Calculated properties

PBEsol gives ThCr2Si2-type LaCo₂P₂ (+3% equibiaxial strain in (110)) a D(E) averaged from about 0.2 eV below to about 0.2 eV above E_F of 0.798 states/eV per atom and a mean in-plane stress (negative in compression) of 5.977 GPa.